DFT results

Formula	Space group	Method	Elastic constant (C11) [GPa]	Elastic constant (C12) [GPa]	Elastic constant (C13) [GPa]	Elastic constant (C22) [GPa]	Elastic constant (C23) [GPa]	Elastic constant (C33) [GPa]
orthorhombic ZnSc₂Y	Immm	r2SCAN	107	40.4	37.6	115	17.6	124